Simulation summary

formula & space group & method & result \\
\hline
Tb3InS6 & Pnnm, No. 58 & DFT-r2SCAN & average volume per atom 21.5 A^3/atom \\
RbK2Mg3H9 & R-3m, No. 166 & DFT-r2SCAN & DOS effective mass md* of the conduction band 0.43 m_0; effective DOS Nc (T = 300 K) 7.1e+18 per cm³; energy difference between the first and second conduction bands 1.27 eV; effective hole mass 1.0 m_0; valence-band density-of-states effective mass 2.4 m_0; valence band effective density of states Nv at 300 K 9.4e+19 per cm³ \\